Calculated properties

Q: What does phonons at Γ and the response to a field (r²SCAN+U) give for Cu2MoO4 [P2/c] (temperature: 900, bands: hse06, carriers: holes, doping: 19)?
A: The total (electronic + ionic) dielectric constant passed to AMSET is 11.9 and the polar phonon effective energy ħω_eff is 51 meV.

Task: estimate the r2SCAN meta-GGA result for ReCuAl2 [P4/mmm].
Answer: E_f -0.22 eV atom⁻¹

Task: estimate the a model fitted to full electron-phonon transport (PBEsol, on bands fitted to HSE06's, with spin-orbit coupling) result for InAl2Sb3 [Imm2].
Answer: p-type PF_max (averaged over directions, model fitted to full electron-phonon matrix elements) 23 μW/(cm K²)

Task: estimate the r2SCAN meta-GGA result for a TaAlSi(111) slab [Cmcm].
Answer: work function Φ 4.32 eV